| Crystal | System | Functional | Remark | Result |
|---|---|---|---|---|
| tetragonal (P42/nmc) HfO2 doped with La on 6.25% of the cation sites, with compensating vacancies on 1.56% and uncompensated vacancies on 1.56% of the O sites | cell and ions relaxed to zero stress, single Hf30La2O62 SQS cell | r2SCAN+rVV10 | the tetragonal cell is distorted, and is tetragonal only on average | volume per cation site 33.61 Å³ |
| orthorhombic Pca2_1 HfO2 with Gd and Ti on 6.25% and 3.12% of the cation sites and compensating V_O on 1.56% of the O sites | mechanically free, single SQS configuration Hf29Gd2TiO63, uniform polarization flip, spacer layers turn polar and polar layers turn into spacers | r2SCAN+rVV10 | another path to the same state is lower; 4f levels left out | volume per cation site (at the transition state) 35.56 Å³; computed band gap (at the transition state) 3.59 eV |
| halite-structured AlN with a cation-site Zn occupancy of 8.33% and an anion-site O occupancy of 8.33% | cell and ions relaxed to zero stress, single Al44Zn4N44O4 SQS cell | r2SCAN+rVV10 | - | volume per cation site 16.69 Å³ |
| layered hexagonal (held flat) AlN with In on 33.3% of the cation sites | clamped to the wurtzite phase's (0001) plane at +2% biaxial strain, one quasi-random Al32In16N48 cell | r2SCAN+rVV10 | - | volume per cation site 22.40 Å³; c/a ratio 1.431; mean in-plane stress (positive if tensile) -14.6 GPa |